r²SCAN predicts that CuFe<sub>2</sub>O<sub>6</sub> (P312) has a D<sub>calc</sub> of 5.45 g/cm^3, an energy above the convex hull of competing phases of 143 meV per atom and a cohesive energy E<sub>c</sub> of 4.34 eV atom⁻¹. r2SCAN+rVV10 predicts that Br<sub>6</sub>Cs<sub>2</sub>NaW (Fm-3m) has a D<sub>calc</sub> of 4.89 g/cm^3, an energy above the convex hull of competing phases of 48 meV per atom and a cohesive energy E<sub>c</sub> of 3.40 eV atom⁻¹. r²SCAN gives Eu<sub>2</sub>O<sub>4</sub>V (I4/mmm) a D<sub>calc</sub> of 7.74 g/cm^3, an energy above the convex hull of competing phases of -31 meV per atom, a cohesive energy E<sub>c</sub> of 6.04 eV atom⁻¹ and a density of states at the Fermi level of 1.06 per eV per atom. r²SCAN predicts that K2HfF6 (Cccm) has a D<sub>calc</sub> of 4.49 g/cm^3, an energy above the convex hull of competing phases of 25 meV per atom and a cohesive energy E<sub>c</sub> of 5.17 eV atom⁻¹. Experiment gives K2HfF6 (C2/c) a density of 4.76 g/cm³. r2SCAN+rVV10 predicts that I<sub>6</sub>IrLiRb<sub>2</sub> (P-3m1) has a D<sub>calc</sub> of 5.07 g/cm^3, an energy above the convex hull of competing phases of 39 meV per atom and a cohesive energy E<sub>c</sub> of 2.97 eV atom⁻¹. r2SCAN+rVV10 predicts that CrS<sub>4</sub>Zn<sub>3</sub> (I222) has a D<sub>calc</sub> of 3.99 g/cm^3 and a cohesive energy E<sub>c</sub> of 3.48 eV atom⁻¹. r2SCAN+U gives Ag(VO)2(PO4)2 (P21/c) a D<sub>calc</sub> of 3.97 g/cm^3 and an energy above the convex hull of competing phases of -2 meV per atom. r²SCAN gives zinc blende MgO a D<sub>calc</sub> of 2.82 g/cm^3 and a cohesive energy E<sub>c</sub> of 5.10 eV atom⁻¹. Measurements on MgO (Fm-3m) find a cohesive energy of 998 kJ/mol (heats of formation). Measurements on MgO (periclase, Fm-3m) find a density of 3.6 g/cm³ (specific gravity). r²SCAN predicts that ZnS2 (Pa-3) has a D<sub>calc</sub> of 4.09 g/cm^3, an energy above the convex hull of competing phases of 145 meV per atom and a cohesive energy E<sub>c</sub> of 2.97 eV atom⁻¹. r²SCAN predicts that LuMg2In (P4/mmm) has a D<sub>calc</sub> of 6.05 g/cm^3, an energy above the convex hull of competing phases of 27 meV per atom, a cohesive energy E<sub>c</sub> of 2.82 eV atom⁻¹ and a density of states at the Fermi level of 0.48 per eV per atom. r2SCAN+rVV10 predicts that AuKLu<sub>2</sub>O<sub>4</sub> (P-3m1) has a D<sub>calc</sub> of 8.88 g/cm^3, an energy above the convex hull of competing phases of 58 meV per atom and a cohesive energy E<sub>c</sub> of 5.92 eV atom⁻¹. r²SCAN predicts that As<sub>4</sub>ErTh<sub>3</sub> (Pm-3m) has a D<sub>calc</sub> of 9.12 g/cm^3, an energy above the convex hull of competing phases of 16 meV per atom and a density of states at the Fermi level of 0.45 per eV per atom. r2SCAN+D4 predicts that As<sub>6</sub>Br<sub>6</sub>O<sub>4</sub>Se<sub>2</sub> (C2) has a D<sub>calc</sub> of 3.57 g/cm^3 and an energy above the convex hull of competing phases of 88 meV per atom. r2SCAN+U gives CrMoO4 (Cmmm) a D<sub>calc</sub> of 5.54 g/cm^3 and an energy above the convex hull of competing phases of -22 meV per atom. r²SCAN predicts that F<sub>6</sub>RbRu (R-3) has a D<sub>calc</sub> of 3.98 g/cm^3, an energy above the convex hull of competing phases of -182 meV per atom and a cohesive energy E<sub>c</sub> of 3.94 eV atom⁻¹. r²SCAN predicts that Cl<sub>3</sub>OW (P-42<sub>1</sub>m) has a D<sub>calc</sub> of 4.32 g/cm^3, an energy above the convex hull of competing phases of -15 meV per atom and a cohesive energy E<sub>c</sub> of 4.38 eV atom⁻¹.